Computed values

Crystal	Space group	Case	Method	Result
orthorhombic ScTaN₂O	Pmc2₁, No. 26	-	DFT-PBEsol	lowest optical phonon at the zone centre (negative if imaginary) 79.75 cm⁻¹; mean electronic relative permittivity 8.936; long-wavelength refractive index (mean over directions) 2.989
LuCoH6	R-3m	-	DFT-PBEsol	lowest optical phonon at the zone centre (negative if imaginary) 73.24 cm⁻¹; mean electronic relative permittivity 9.701; long-wavelength refractive index (mean over directions) 3.115; birefringence (extraordinary less ordinary index) 0.157
trigonal InGa₃Al₂N₆	P3m1, No. 156	-	DFT-r2SCAN	lowest optical phonon at the zone centre (negative if imaginary) 68.18 cm⁻¹; mean lattice thermal conductivity at 300 K 82.50 W/(m K); lattice thermal conductivity across the c axis at 300 K 105.6 W/(m K); mean lattice thermal conductivity at 300 K with a single isotope of each element 86.58 W/(m K)
YScGe2O7	C2	-2.4% biaxial strain in the (001) plane	DFT-r2SCAN	lowest optical phonon at the zone centre (negative if imaginary) 64.89 cm⁻¹
tetragonal ordered AlP₀.₇₅As₀.₂₅	P-4m2, No. 115	biaxial ε_∥ = +1%, (001) plane	MACE-MPA-0 (machine-learned potential)	lowest optical phonon at the zone centre (negative if imaginary) 105.4 cm⁻¹
Nb8Ga	Fmmm	-	DFT-r2SCAN	lowest optical phonon at the zone centre (negative if imaginary) 82.25 cm⁻¹
orthorhombic C₂N₂	Pbca, No. 61	at p = 2 GPa	rVV10	lowest optical phonon at the zone centre (negative if imaginary) 61.93 cm⁻¹
tetragonal ordered IrIn₀.₅Ga₀.₅	P4/mmm, No. 123	-	DFT-HSE06	lowest optical phonon at the zone centre (negative if imaginary) 68.87 cm⁻¹
trigonal Ag₂GaAlO₄	P-3m1, No. 164	-	PET-MAD-S 1.6 (machine-learned potential)	lowest optical phonon at the zone centre (negative if imaginary) 38.69 cm⁻¹; mean lattice thermal conductivity at 300 K 26.00 W/(m K); lattice thermal conductivity across the c axis at 300 K 27.57 W/(m K); lattice thermal conductivity along the c axis at 300 K 22.87 W/(m K); mean lattice thermal conductivity at 300 K with a single isotope of each element 26.35 W/(m K)
stannite Cu₂ZnSnS₄	-	-	SevenNet-0 (machine-learned potential)	lowest optical phonon at the zone centre (negative if imaginary) 71.39 cm⁻¹
B2 CoGa	Pm-3m	+4.5% shear strain between [001] and [110]	AM05	lowest optical phonon at the zone centre (negative if imaginary) 221.5 cm⁻¹
SnPtS4	P-3m1	-	PET-OMat-S+D3(BJ) (machine-learned potential)	lowest optical phonon at the zone centre (negative if imaginary) 37.69 cm⁻¹